First-principles data

- hexagonal GaN, Ga-site vacancy, μ$_{tot}$(q = -1) = 2 μB, μ$_{tot}$(q = -2) = 1 μB: HSE06 (remark: the carrier changes its orbital on the way; from an extrapolated curve; such barriers missed their lab check, and real ones can be far lower) hole capture barrier E$_{b}$ (classical, CCD, initial charge state q = -2) 1.28 eV
- SiH$_{3}$I(ads) on NiSi$_{2}$(111) with Si termination: detailed balance with unit sticking on rev-vdW-DF2 (remark: this method missed its lab check on binding energies) desorption rate constant at 200 °C, log10(k/s⁻¹) 12.0, desorption rate constant at 300 °C, log10(k/s⁻¹) 12.5, desorption rate constant at 400 °C, log10(k/s⁻¹) 12.9
- amorphous SiO$_{2}$ bearing 4.1 OH groups per square nanometer, surface O atom (bonded to Si, and to C of the adsorbate; 2.1 Å below the adsorbate-free surface's top heavy atom) beside reacted butanal (inserted into a surface Si-O bond), at a coverage of 0.69/nm²: HSE06 ΔSCF on r²SCAN+rVV10 geometries (remark: its lab check passed, but had no case like this; one small patch, and a learned potential made the glass; the surface is metastable, as it has a lower form; other products may be lower) oxygen 1s ionisation energy referred to the adsorbate-free surface's vacuum level after calibration against a single measured line 538.20 eV, XPS chemical shift of O 1s from the substrate component 0.03 eV
- gaseous Rh(CO), name: carbonylrhodium: ωB97X-D3(BJ) E$_{ZPE}$ 0.202 eV